DFT results

DFT (PBE) gives Ta4Re5 (I4/mmm) an atomic volume of 16.3 Å3/atom.
DFT (PBE) predicts that PrB2O4Br (P-1) has a ΔHf of -2.58 eV per atom.
r2SCAN meta-GGA predicts that Mg2Mn2Fe6As5 (P4) has a ρ_calc of 6.30 g/cm^3, an E_coh of 3.75 eV per atom and a DOS at EF of 0.30 per eV per atom.
r2SCAN+rVV10 predicts that BeP2O5F2 (Pbcm) has a ΔHf of -2.58 eV per atom.
DFT (PBE) gives V2O5 (I213) a magnetic moment of 0.00 μB per atom.
rev-vdW-DF2 predicts that SiH2BrF (Cmc21) has an atomic volume of 18.9 Å3/atom.
r2SCAN meta-GGA predicts that K2SrS2O8 (R-3m) has a ρ_calc of 3.32 g/cm^3, a formation energy ΔEcp relative to the most competing phases of -11 meV atom⁻¹ and an E_coh of 4.70 eV per atom. Experimentally, it has a density of 3.2 g/cm³ (kalistrontite).
r2SCAN meta-GGA predicts that AuPdNa4H4 (P4/mmm) (wavelength: 633, thickness: 10) has a minimum plasma energy over polarizations of 0.45 eV, a photon-energy span of the optically clear window above the lowest-lying plasmon mode of 0.00 eV, a reflectance (633 nm) of 47 %, a −ε′/ε″ (633 nm) of 0.65, a CIELAB L* of 74 and a red–green coordinate a* of -5.